First-principles data

With r2SCAN+SOC, we obtain for La4YSn3 (space group I4/mcm, #140) a DOS within ~0.4 eV of EF of 0.999 states/eV per atom.
Calculations on a neutral vacancy on the silver sublattice in AgCuPS4 (space group I-4, #82) (35-atom supercell, elemental reference states) with r2SCAN+D4 (remark: doubtful: it includes the strain energy of another functional's geometry) yield an energy of formation of 1.26 eV.